First-principles data

formula; symmetry; theory; result
orthorhombic LiH2SI; Pmma, #51; r²SCAN+rVV10; "in-plane effective electron mass m*e,∥ 0.95 m_0; electron density-of-states effective mass 0.65 m_0; NC (300 K) 1.3e+19 cm^-3; energy separation between the two lowest conduction bands 0.16 eV; effective mass of holes 1.4 m_0; in-plane effective mass of holes 1.1 m_0"
orthorhombic AlCsH2; Cmcm, #63; r2SCAN; "in-plane effective electron mass m*e,∥ 0.22 m_0; electron density-of-states effective mass 0.54 m_0; NC (300 K) 9.9e+18 cm^-3; energy separation between the two lowest conduction bands 0.72 eV; effective mass of holes 0.34 m_0; in-plane effective mass of holes 0.23 m_0"
monoclinic C8H12CuN4O6V2; P21/c, #14; r²SCAN+rVV10; "in-plane effective electron mass m*e,∥ 46 m_0; electron density-of-states effective mass 16 m_0; NC (300 K) 1.6e+21 cm^-3; energy offset of the next same-spin conduction band 0.00 eV; spin splitting between the conduction band edges 0.18 eV; hole density-of-states effective mass 12 m_0"
monoclinic GaSbTe3; P21/m, #11; r²SCAN+rVV10; "in-plane effective electron mass m*e,∥ 0.37 m_0; electron density-of-states effective mass 0.50 m_0; NC (300 K) 8.9e+18 cm^-3; energy separation between the two lowest conduction bands 0.68 eV; effective mass of holes 0.54 m_0; in-plane effective mass of holes 0.40 m_0"
triclinic GeI4O12; P-1, #2; r²SCAN+rVV10; "in-plane effective electron mass m*e,∥ 1.7 m_0; electron density-of-states effective mass 2.0 m_0; NC (300 K) 7.1e+19 cm^-3; energy separation between the two lowest conduction bands 0.50 eV; effective mass of holes 1.8 m_0; in-plane effective mass of holes 2.2 m_0"
monoclinic ZrInI6; C2, #5; r²SCAN+rVV10; "in-plane effective electron mass m*e,∥ 1.6 m_0; electron density-of-states effective mass 5.5 m_0; NC (300 K) 3.2e+20 cm^-3; energy offset of the next same-spin conduction band 0.59 eV; effective mass of holes 1.8 m_0; in-plane effective mass of holes 1.2 m_0"
monoclinic PtSeO3; C2/m, #12; r²SCAN+rVV10; "in-plane effective electron mass m*e,∥ 0.88 m_0; electron density-of-states effective mass 1.8 m_0; NC (300 K) 5.8e+19 cm^-3; energy separation between the two lowest conduction bands 1.53 eV; effective mass of holes 1.3 m_0; in-plane effective mass of holes 0.92 m_0"
PuPS4; P-1; r²SCAN+rVV10; "in-plane effective electron mass m*e,∥ 5.4 m_0; electron density-of-states effective mass 7.9 m_0; NC (300 K) 5.6e+20 cm^-3; energy offset of the next same-spin conduction band 0.04 eV; spin splitting between the conduction band edges 0.97 eV; effective mass of holes 17 m_0"
beta-TiH2P2O8; -; r²SCAN+rVV10; "in-plane effective electron mass m*e,∥ 5.7 m_0; electron density-of-states effective mass 15 m_0; NC (300 K) 1.4e+21 cm^-3; energy separation between the two lowest conduction bands 0.00 eV; effective mass of holes 4.7 m_0; in-plane effective mass of holes 3.2 m_0"
monoclinic NpTlBr6; C2/m, #12; r²SCAN+rVV10; "in-plane effective electron mass m*e,∥ 14 m_0; electron density-of-states effective mass 7.2 m_0; NC (300 K) 4.9e+20 cm^-3; energy offset of the next same-spin conduction band 0.00 eV; effective mass of holes 5.3 m_0; in-plane effective mass of holes 22 m_0"
monoclinic Al2Si2O9H4; Cc, #9; r²SCAN+rVV10; "in-plane effective electron mass m*e,∥ 0.49 m_0; electron density-of-states effective mass 0.48 m_0; NC (300 K) 8.4e+18 cm^-3; energy separation between the two lowest conduction bands 0.63 eV; effective mass of holes 17 m_0; in-plane effective mass of holes 13 m_0"
CaSnCl6; C2/m; r²SCAN+rVV10; "in-plane effective electron mass m*e,∥ 0.62 m_0; electron density-of-states effective mass 0.72 m_0; NC (300 K) 1.5e+19 cm^-3; energy separation between the two lowest conduction bands 3.77 eV; effective mass of holes 4.8 m_0; in-plane effective mass of holes 3.7 m_0"
monoclinic C4H8BF4LiO; P21/c, #14; r²SCAN+rVV10; "in-plane effective electron mass m*e,∥ 1.2 m_0; electron density-of-states effective mass 1.4 m_0; NC (300 K) 3.9e+19 cm^-3; energy separation between the two lowest conduction bands 0.50 eV; effective mass of holes 21 m_0; in-plane effective mass of holes 15 m_0"
orthorhombic VNbS4; Cmm2, #35; r²SCAN+rVV10; "in-plane effective electron mass m*e,∥ 2.4 m_0; electron density-of-states effective mass 3.7 m_0; NC (300 K) 1.8e+20 cm^-3; energy offset of the next same-spin conduction band 0.16 eV; effective mass of holes 3.9 m_0; in-plane effective mass of holes 3.6 m_0"
KSnBr2F; P21/m; r²SCAN+rVV10; "in-plane effective electron mass m*e,∥ 0.50 m_0; electron density-of-states effective mass 0.76 m_0; NC (300 K) 1.7e+19 cm^-3; energy separation between the two lowest conduction bands 0.34 eV; effective mass of holes 1.2 m_0; in-plane effective mass of holes 0.89 m_0"
triclinic PuI4; P-1, #2; r²SCAN+rVV10; "in-plane effective electron mass m*e,∥ 20 m_0; electron density-of-states effective mass 12 m_0; NC (300 K) 1e+21 cm^-3; energy offset of the next same-spin conduction band 0.00 eV; effective mass of holes 2.1 m_0; in-plane effective mass of holes 1.5 m_0"
monoclinic HfPaSe4; C2/m, #12; r²SCAN+rVV10; "in-plane effective electron mass m*e,∥ 0.67 m_0; electron density-of-states effective mass 2.3 m_0; NC (300 K) 8.7e+19 cm^-3; energy offset of the next same-spin conduction band 0.12 eV; effective mass of holes 27 m_0; in-plane effective mass of holes 19 m_0"
CuC3N7H4; P-1; r²SCAN+rVV10; "in-plane effective electron mass m*e,∥ 14 m_0; electron density-of-states effective mass 12 m_0; NC (300 K) 1e+21 cm^-3; energy offset of the next same-spin conduction band 0.00 eV; effective mass of holes 3.5 m_0; in-plane effective mass of holes 6.2 m_0"
monoclinic Sn2Cl3F; C2/m, #12; r²SCAN+rVV10; "in-plane effective electron mass m*e,∥ 0.53 m_0; electron density-of-states effective mass 0.76 m_0; NC (300 K) 1.7e+19 cm^-3; energy separation between the two lowest conduction bands 0.60 eV; effective mass of holes 3.1 m_0; in-plane effective mass of holes 2.9 m_0"
Rb(N2)(N3); Pmmn; r²SCAN+rVV10; "in-plane effective electron mass m*e,∥ 3.2 m_0; electron density-of-states effective mass 9.5 m_0; NC (300 K) 7.4e+20 cm^-3; energy separation between the two lowest conduction bands 0.10 eV; effective mass of holes 3.9 m_0; in-plane effective mass of holes 3.6 m_0"
orthorhombic AgRbIBr6; Imm2, #44; r²SCAN+rVV10; "in-plane effective electron mass m*e,∥ 1.6 m_0; electron density-of-states effective mass 2.1 m_0; NC (300 K) 7.7e+19 cm^-3; energy offset of the next same-spin conduction band 0.77 eV; effective mass of holes 3.5 m_0; in-plane effective mass of holes 3.0 m_0"
monoclinic PaSbSe4; C2/m, #12; r²SCAN+rVV10; "in-plane effective electron mass m*e,∥ 2.4 m_0; electron density-of-states effective mass 8.1 m_0; NC (300 K) 5.8e+20 cm^-3; energy separation between the two lowest conduction bands 0.07 eV; effective mass of holes 0.56 m_0; in-plane effective mass of holes 0.43 m_0"
TiBr2F; Immm; r²SCAN+U+rVV10; "in-plane effective electron mass m*e,∥ 1.9 m_0; electron density-of-states effective mass 4.4 m_0; NC (300 K) 2.3e+20 cm^-3; energy offset of the next same-spin conduction band 0.01 eV; effective mass of holes 2.5 m_0; in-plane effective mass of holes 2.2 m_0"
monoclinic Pb3P2O8; -; r²SCAN+rVV10; "in-plane effective electron mass m*e,∥ 0.78 m_0; electron density-of-states effective mass 1.6 m_0; NC (300 K) 5.1e+19 cm^-3; energy separation between the two lowest conduction bands 0.04 eV; effective mass of holes 2.2 m_0; in-plane effective mass of holes 2.1 m_0"
orthorhombic YTeAt; Pmmn, #59; r²SCAN+rVV10; "in-plane effective electron mass m*e,∥ 0.61 m_0; electron density-of-states effective mass 1.4 m_0; NC (300 K) 4e+19 cm^-3; energy separation between the two lowest conduction bands 0.00 eV; effective mass of holes 0.52 m_0; in-plane effective mass of holes 0.36 m_0"
monoclinic HgPuO8Te2; C2/m, #12; r²SCAN+rVV10; "in-plane effective electron mass m*e,∥ 5.4 m_0; electron density-of-states effective mass 13 m_0; NC (300 K) 1.1e+21 cm^-3; energy offset of the next same-spin conduction band 0.23 eV; effective mass of holes 16 m_0; in-plane effective mass of holes 13 m_0"
triclinic C18H28FeN14O2Se2; P-1, #2; r²SCAN+rVV10; "in-plane effective electron mass m*e,∥ 8.4 m_0; electron density-of-states effective mass 7.0 m_0; NC (300 K) 4.6e+20 cm^-3; energy separation between the two lowest conduction bands 0.00 eV; effective mass of holes 5.7 m_0; in-plane effective mass of holes 24 m_0"
monoclinic NpCaCl6; C2/m, #12; r²SCAN+rVV10; "in-plane effective electron mass m*e,∥ 7.2 m_0; electron density-of-states effective mass 14 m_0; NC (300 K) 1.3e+21 cm^-3; energy offset of the next same-spin conduction band 0.00 eV; hole density-of-states effective mass 24 m_0; effective density of states in the valence band at 300 K 2.9e+21 cm^-3"
monoclinic YbCaI4; P2/m, #10; r²SCAN+rVV10; "in-plane effective electron mass m*e,∥ 0.53 m_0; electron density-of-states effective mass 1.1 m_0; NC (300 K) 3.1e+19 cm^-3; energy separation between the two lowest conduction bands 0.01 eV; hole density-of-states effective mass 42 m_0; effective density of states in the valence band at 300 K 6.7e+21 cm^-3"
monoclinic Nd2B6O10(OH)4·H2O; C2/c, #15; r²SCAN+rVV10; "in-plane effective electron mass m*e,∥ 2.7 m_0; electron density-of-states effective mass 7.4 m_0; NC (300 K) 5.1e+20 cm^-3; energy separation between the two lowest conduction bands 0.00 eV; effective mass of holes 9.2 m_0; in-plane effective mass of holes 6.2 m_0"
monoclinic Ge2SiAs3; C2/m, #12; r²SCAN+rVV10; "in-plane effective electron mass m*e,∥ 0.27 m_0; electron density-of-states effective mass 0.83 m_0; NC (300 K) 1.9e+19 cm^-3; energy separation between the two lowest conduction bands 0.21 eV; effective mass of holes 0.48 m_0; in-plane effective mass of holes 0.69 m_0"
orthorhombic InScO2Cl2; Pmm2, #25; r²SCAN+rVV10; "in-plane effective electron mass m*e,∥ 0.48 m_0; electron density-of-states effective mass 0.55 m_0; NC (300 K) 1e+19 cm^-3; energy separation between the two lowest conduction bands 1.01 eV; effective mass of holes 1.7 m_0; in-plane effective mass of holes 1.3 m_0"